Computed values

* Ta(CH₃O)₂N adsorbate on an ε-TaN(10-11) slab with N termination: rev-vdW-DF2 intra-adsorbate Ta–N bond length 1.92 Å